{"formula": "silicon", "case": "Ca at an interstitial site, charge +1, spin 1/2, about C3v symmetry, nucleus: Si with 4 Si at 2.31 to 2.51 Å and 1 Ca at 2.55 Å, 2.55 Å from the atom with the most spin", "xc": "r2SCAN on HSE06 geometries", "remark": "probably depends on the cell's size", "∫(ρ↑ − ρ↓) dV over the atom's Voronoi cell [electrons]": 0.021}